DFT results

nitrogen incorporated in place of oxygen in the amorphous InGaZnO$_4$ network, O site, d(Ga–O) = 1.83, 1.85 Å and d(Zn–O) = 1.96 Å in the defect-free cell / DFT-HSE06 (remark: a learned potential made the glass; not checked against measurements, and a related check on crystals missed; a single hole may be bound too weakly; one site in one model) / effective correlation energy U: 0.81 eV
C3≡Si• dangling bond near the SiO$_2$/4H-SiC polar-face interfaces, model 2, distance from interface 1 0.8 Å, within 4H-SiC, (0001) Si-face in contact with SiO$_2$ / DFT-r2SCAN (remark: one site in one model; the same calculation in HSE06 failed its lab check) / effective correlation energy U (charge 0): 1.25 eV